First-principles data

formula, case, functional, remark, result
near-interface oxygen vacancy in a-La2O3/a-SiO2, "a-La2O3 side, 3.1 Å from interface 1, site with 4 La nearest neighbors", HSE06, one site in one model; the glass itself may hold the carrier; a lower structure may be missing; this method missed its lab check, vertical level above valence band of amorphous La2O3 (charge +2 to +1) 4.74 eV; relaxation energy after the vertical transition (charge +2 to +1) 0.93 eV; vertical level above valence band of amorphous La2O3 (charge +1 to +2) 2.80 eV; relaxation energy after the vertical transition (charge +1 to +2) 1.01 eV; mass-weighted displacement ΔQ between the charge states (+2/+1) 3.7 amu^½ Å
near-interface oxygen vacancy in a-La2O3/a-HfO2, "a-La2O3 side, 3.5 Å from interface 1, site with 4 La nearest neighbors", HSE06, one site in one model; a metastable level; the glass itself may hold the carrier; includes a wider rearrangement of the stack; not converged with the cell's size; this method missed its lab check; includes rebonding, vertical level above valence band of amorphous La2O3 (charge +1 to 0) 4.80 eV; relaxation energy after the vertical transition (charge +1 to 0) 0.85 eV; vertical level above valence band of amorphous La2O3 (charge 0 to +1) 3.21 eV; relaxation energy after the vertical transition (charge 0 to +1) 0.74 eV; mass-weighted displacement ΔQ between the charge states (+1/0) 4.0 amu^½ Å